## single Cr adatom at a triangular-microfacet step edge (B step) on the (111) face of Pt
transition-state theory on PBEsol results
remark: the same calculation in r2SCAN+rVV10 missed its lab check on barriers
per-path rate constant for adatom hopping on the terrace at 25 °C: 3.1e+09 s⁻¹
per-path rate constant for adatom hopping on the terrace at 100 °C: 1.2e+10 s⁻¹
per-path rate constant for adatom hopping on the terrace at 250 °C: 5.7e+10 s⁻¹
per-path rate constant for adatom hopping on the terrace at 400 °C: 1.4e+11 s⁻¹

## O diffusing outward at the Ru(10-11) surface, 1.5 O atoms/nm², from the lowest-energy site at a depth of 2.15–4.3 Å to the lowest-energy site within 2.15 Å below the surface
r²SCAN+rVV10 on rescaled rev-vdW-DF2 geometries results
remark: the same calculation in rev-vdW-DF2 missed its lab check
overall barrier height excluding zero-point energy: 1.44 eV